CoSi2 (cobalt disilicide) in #225, cleavage through a sheet of Al on Co sites in the (111) plane, fluorite-type structure, 2.05 Al per nm² (1 per 4 primitive surface cells), charge-neutral cell, cleaved between atomic planes 1.53 Å apart, Si-terminated on both sides, Al on the relaxed surface after cleavage | r2SCAN meta-GGA | vacuum work function (of the face with Al): 4.57 eV
Ru diffusion along the coincidence interface of Cu(111) with two sheets of graphene, coincidence lattice of 12:13 surface meshes, azimuthal rotation 16.1°, graphene strained by -1.5% and -1.5% | r2SCAN+rVV10 (remark: the same calculation in r2SCAN missed its lab check; an idealized interface) | migration energy of the Ru–vacancy pair on Cu sites along [-101]: 1.09 eV | migration energy of the Ru–vacancy pair on Cu sites along [1-21]: 1.09 eV | energy barrier for Ru interstitial or interstitialcy migration along [-101]: 1.07 eV | energy barrier for Ru interstitial or interstitialcy migration along [1-21]: 1.07 eV
an O vacancy near the interface of SiO2 on the polar faces of 4H-SiC (model 3), 0.6 Å into the amorphous SiO2 from interface 2, the C face, (000-1), of 4H-SiC against SiO2, at a site bonded to 1 C + 1 Si | HSE06 hybrid DFT (remark: one site in one model; this method missed its lab check) | C-13 Fermi-contact coupling constant of the atom with the highest spin density, charge state +1: 93.1 MHz
amorphous phase of In-Ga-Zn-O with 3:1:1 cation stoichiometry, O atom (bonded to 3 In and 1 Zn at 2.02 to 2.35 Å), melt-quench model no. 6, without defects | r2SCAN with semicore states (remark: such values missed their lab check; a learned potential made the glass) | ¹⁷O C_Q: 1.78 MHz
gaseous RuCpMe(CO)2, name: dicarbonyl(cyclopentadienyl)(methyl)ruthenium | G0W0@ωB97X-D3(BJ)//ωB97X-D3(BJ) (remark: not checked against measurements) | negative of the energy of occupied level 13 relative to vacuum, counted from the highest, degenerate levels grouped: 15.5 eV | negative of the energy of occupied level 14 relative to vacuum, counted from the highest, degenerate levels grouped: 18.1 eV | negative of the energy of occupied level 15 relative to vacuum, counted from the highest, degenerate levels grouped: 18.4 eV | negative of the energy of occupied level 16 relative to vacuum, counted from the highest, degenerate levels grouped: 18.5 eV | negative of the energy of occupied level 17 relative to vacuum, counted from the highest, degenerate levels grouped: 18.6 eV | negative of the energy of occupied level 18 relative to vacuum, counted from the highest, degenerate levels grouped: 18.6 eV
monoclinic zirconium(IV) oxide in #14, fluorine at the oxygen position neighboring nitrogen at the oxygen position, charge -1, spin 1/2, on the O site with 4 Zr at a mean 2.21 Å and the O site with 3 Zr at a mean 2.09 Å, about C1 symmetry, nucleus: Zr with 6 O at 2.10 to 2.30 Å and 1 F at 2.18 Å, with the most spin | HSE06 hybrid DFT | Voronoi spin population of the atom: 0.319 electrons | local s-channel spin population (PAW-sphere projection): 0.024 electrons | N_d↑ − N_d↓ in the atom's PAW sphere: 0.237 electrons | f-projected spin magnetization within the atom's PAW sphere: 0.001 electrons
RhSi (rhodium monosilicide) in #62, vacancy-assisted silver migration, replacing rhodium, paired with a rhodium vacancy, b the shortest and c the longest axis | PBEsol on r2SCAN geometries (remark: not checked against measurements; an upper bound; activation energies built on it missed their lab check) | migration energy along [010]: 3.21 eV | upper estimate of the hopping barrier for two-dimensional migration within the (001) plane: 3.36 eV | upper bound on the barrier to 3D long-range migration, E_m: 3.65 eV | E_saddle,max (solute hops) − E_min (solute–vacancy pair): 2.44 eV
a P vacancy near the interface of HfO2 on In-terminated InP(001), 4.9 Å into the InP from interface 2, the lower cation-terminated (001) face of InP against HfO2, at a site bonded to 4 In | HSE06 hybrid DFT (remark: one site in one model) | total spin magnetisation in charge state -1: 0.00 μB | minimum In–In distance across the vacancy (q = -1): 3.05 Å
NH2/H-terminated GaN(10-10) (one NH2 on each surface Ga, one H on each surface N), band of the N-H stretch of hydrogen-bonded NH bonded to Ga and Hf (one mode per cell) at the reacting site after the step N-H* + HfCl4 → N-HfCl3* + HCl, cell area 1.0 nm² | rev-vdW-DF2 (remark: not checked against measurements; the product may have lower forms) | I_IR per cell (E ⊥ surface): 13 km/mol
polar orthorhombic (Pca21) HfO2 with Y on 6.25% of the cation sites and compensating vacancies on 1.56% of the O sites, clamped to the polar phase's (111) plane at 0% biaxial strain, in its own lowest orientation, one quasi-random Hf30Y2O63 cell | HSE06 on r2SCAN+rVV10 geometries (remark: not checked against measurements) | highest occupied energy level vs. that of the ferroelectric Pca2_1 film, aligned on the anions: 0.00 eV | conduction-band-minimum shift from the polar Pca21 film's value, anion-aligned: 0.00 eV
ScAl7N8 in Cm, Ba on Al's site, an ordered alloy, on the 2a site with 4 N neighbours at a mean 1.91 Å | HSE06 hybrid DFT (remark: a charge may not be stable; a lower state may be missing; a further charge may be stable; not checked against measurements) | max. stable charge state q: 3 e
the reactant complex of the gas-phase abstraction Co(tmeda)Cl2 + OH → Co(CH3N(CH2)CH2CH2N(CH3)CH3)Cl2 + H2O, triplet; tmeda: tetramethylethylenediamine | ωB97X-D3(BJ) (remark: spin-contaminated) | r_C–H (bond cleaved in the reaction): 1.09 Å | MBO(C–H) for the bond broken during the reaction: 0.94 | O-H internuclear distance for the bond formed in going from reactants to products: 2.41 Å | Mayer bond order of the O–H bond formed in the reaction: 0.00
HfZrO4 (hafnium zirconate) in #7, yttrium at the zirconium position, total spin moment of 1 μB in the 0 charge state and 0 μB in the -1 charge state | DD-r2SCAN (remark: the same atoms are lower as another defect) | configuration-coordinate difference ΔQ between the q = 0 and q = -1 equilibrium geometries: 3.16 amu^½ Å | maximum atomic displacement between charge states 0 and -1: 0.15 Å
Al(acac)(CH3)2 adsorbed on Al/Cu-terminated η2-CuAl(001) (axes b < c < a), acac: acetylacetonate | r2SCAN+rVV10//rev-vdW-DF2 (remark: the same calculation in rev-vdW-DF2 missed its lab check) | chemisorption or physisorption energy (negative if bound): -2.38 eV | formation energy relative to Al(s), CH4(g), H2O(g) and H2(g): 2.99 eV
Os (osmium) in #194, fluorine interstitial, 1 bar F2 atmosphere, in the absence of compound formation | PBEsol on rescaled r2SCAN geometries (remark: not checked against measurements) | log10 of the fluorine solubility (atoms per host atom) at 100 °C: -76.6 | log10 of the fluorine solubility (atoms per host atom) at 400 °C: -44.5 | log10 of the fluorine solubility (atoms per host atom) at 800 °C: -29.6
wurtzite AlN in P63mc, Ti on Al's site next to Zr on Al's site, charge -2 | r2SCAN meta-GGA | QTAIM charge of a single N atom 3.0 Å away from the defect centre: -2.30 e | QTAIM charge of a single Al atom 3.3 Å away from the defect centre: 2.39 e | QTAIM charge of a single Al atom 3.6 Å away from the defect centre: 2.39 e | QTAIM charge of a single N atom 3.6 Å away from the defect centre: -2.33 e | QTAIM charge of a single N atom 4.1 Å away from the defect centre: -2.40 e | average partial charge from Bader analysis of 2 aluminum atoms 4.2 Å away from the defect center: 2.39 e
HfO2 in Pca21, N on O's site next to N on O's site, charge +1, spin 1/2, on the O site with 3 Hf at a mean 2.10 Å and the O site with 3 Hf at a mean 2.10 Å, about C1 symmetry, nucleus: N with 1 N at 1.37 Å and 2 Hf at 2.05 to 2.16 Å, part of the defect and with the most spin | HSE06 hybrid DFT (remark: the electron may be partly the host's own) | isotropic part of the nitrogen-14 hyperfine tensor: 20.8 MHz | axial part b of the ¹⁴N hyperfine interaction (A∥ = a_iso + 2b): 28.7 MHz | ¹⁴N quadrupole coupling constant e²qQ/h: -4.55 MHz | quadrupolar asymmetry parameter η_Q: 0.26 | Voronoi spin population of the atom: 0.569 electrons | local s-channel spin population (PAW-sphere projection): 0.014 electrons
Ta2C (ditantalum carbide) in #164, interstitial fluorine (F_i) diffusion, highest-energy transition state of 3D migration, F with 4 Ta and 1 C neighbors, host C off-site | r2SCAN meta-GGA | Bader charge on F: -0.85 e | Bader atomic volume of fluorine: 7.6 Å^3
bare GaAs(110), etch step (*As)2(*AsF)GaF → the surface without it + GaF(g) (GaF leaving; once the site has reacted with 1 F2), 1.35 nm² cell | r2SCAN+rVV10 (remark: a structure isn't fully relaxed; it's only for a move to another site; the saddle may be that of another motion; so low a frequency is only rough) | TS imag. freq. (lower limit): 154 cm⁻¹
amorphous In-Ga-O with In:Ga = 1:1, O atom (bonded to 2 In and 1 Ga; 3.04 Å from the defect) at an O vacancy (charge 0; the missing O was bonded to 3 In and 1 Ga; nearest metals In at 1.7 Å, In at 2.0 Å, In at 2.4 Å, Ga at 2.4 Å and Ga at 3.4 Å) | HSE06 on r2SCAN geometries (remark: such values missed their lab check; a learned potential made the glass) | ¹⁷O C_Q: 4.94 MHz
amorphous In-Ga-O with In:Ga = 1:5, In atom (bonded to 6 O; 2.61 Å from the defect) at interstitial H (charge +1; as a hydroxyl; nearest metals Ga at 2.3 Å, In at 2.6 Å, Ga at 2.7 Å, In at 2.9 Å and In at 2.9 Å) | HSE06 on r2SCAN geometries (remark: such values missed their lab check, which had only other elements; a learned potential made the glass) | nuclear quadrupole interaction constant C_Q(¹¹⁵In): -164 MHz
Ru(0001)-p(2×2)-O (θ = 1/4, hcp sites), Si atom (in Cl3Si; bonded to 3 Cl, and to 2 Ru of the surface) of the adsorbed product of the step Si2Cl6 → SiCl3* + SiCl3* (SiCl3 = trichlorosilyl), 0.99 nm⁻² coverage | r2SCAN ΔSCF on r2SCAN+rVV10 geometries (remark: its lab check passed, but had no case like this; the product may have lower forms) | Si 2p3/2 BE (vs. E_F, one-point calibration to experiment): 101.65 eV
Co diffusion along the coincidence interface of Cu(111) with Ta-terminated trigonal Ta2N(0001), lattices matched 13:9 by surface cells, in-plane rotation 13.9°, Ta2N lattice strained to fit by -1.2% and -1.2% | RPBE (remark: the same calculation in r2SCAN missed its lab check; an idealized interface) | activation energy Q for diffusion parallel to [-101], incl. any defect formation: 1.47 eV | activation energy Q for diffusion parallel to [1-21], incl. any defect formation: 1.47 eV | change in diffusion activation energy from bulk to boundary (direction of lowest activation energy): -0.37 eV | activation energy in the easiest direction minus the bulk value, plus the segregation energy: -0.89 eV
Cu (copper) in #225, Al-Co pair (Al on Cu's site and Co on Cu's site), periodic simulation cell of 108 sites | r2SCAN meta-GGA (remark: this method missed its lab check on indium's pairs in Cu and Ag; a lower filling of the d orbitals may be missing) | binding energy of the lowest-energy configuration found (positive = attractive): 0.036 eV